Simulation summary

1. a-InGaZnO4 (cooling rate 3 K/ps), O atom (bonded to 1 In, 1 Ga and 1 Zn; 2.89 Å from the defect) at interstitial H (charge +1; as a hydroxyl; nearest metals Zn at 2.4 Å, Zn at 2.4 Å, In at 2.5 Å, Ga at 2.6 Å and Ga at 2.9 Å): r2SCAN (remark: such values missed their lab check; a learned potential made the glass; includes a lasting rearrangement of the glass) quadrupole coupling C_Q of ¹⁷O 3.48 MHz, field-gradient asymmetry η 0.55